Calculated properties

According to r²SCAN, PbBrF (P4/nmm) has a bulk modulus of 39 GPa.
According to r²SCAN, LiInSeS (P3m1) has a bulk modulus of 46 GPa.
At the r²SCAN level, Nd2MoO6 (C2/c) shows a bulk modulus of 112 GPa.
At the r²SCAN level, AlRhO3 (R3c) shows a bulk modulus of 247 GPa.
At the r²SCAN level, Ca3NdCu2Al2O10 (P21) shows a bulk modulus of 134 GPa.
At the r²SCAN level, CaSc7O4 (R3m) shows a bulk modulus of 99 GPa.
According to r²SCAN, LiCuMn5Te8 (P-42m) has a bulk modulus of 25 GPa.
At the r²SCAN+U level, RhVO4 (C2/m) shows a bulk modulus of 179 GPa.
According to r²SCAN, KInSe2 (Pbca) has a bulk modulus of 21 GPa.
According to r²SCAN+rVV10, Tm3S4 (C2/m) has a bulk modulus of 69 GPa.
At the r²SCAN level, RhIrSb6 (C2/m) shows a bulk modulus of 102 GPa.
At the r²SCAN level, La2Ir3Al (R-3m) shows a bulk modulus of 149 GPa.
At the r²SCAN+rVV10 level, KInS2 (R-3m) shows a bulk modulus of 53 GPa.
According to r²SCAN, Ti2TaS6 (P-31m) has a bulk modulus of 33 GPa.
According to r²SCAN, Ba2SrAu2Al2O5 (P1) has a bulk modulus of 79 GPa.
According to r²SCAN, CdZnO2 (Pna21) has a bulk modulus of 127 GPa.
According to r²SCAN, Co3AlO6 (R-3) has a bulk modulus of 272 GPa.
According to r²SCAN+U, Mg9HfV3O14 (Pm) has a bulk modulus of 145 GPa.
According to r²SCAN, Nb4MoBe2Si (I4/mcm) has a bulk modulus of 195 GPa.
At the r²SCAN+rVV10 level, Au2HgAsP (Cmc21) shows a bulk modulus of 74 GPa.
According to r²SCAN, Ti5ON4 (I4/m) has a bulk modulus of 276 GPa.
At the r²SCAN level, Y3ThN4 (Pm-3m) shows a bulk modulus of 175 GPa.
At the r²SCAN+U level, NiPtO3 (C2/m) shows a bulk modulus of 170 GPa.
At the r²SCAN+rVV10 level, BiInSe (Pnma) shows a bulk modulus of 29 GPa.